At the r2SCAN+U level, monoclinic TaWO5 in C2/c shows a modulus of rigidity of 106 GPa, an elastic modulus of 275 GPa, a Poisson's ratio ν of 0.30, a ρ of 8.67 g/cm3, a bulk modulus of 216 GPa and a universal anisotropy index A^U of 2.8.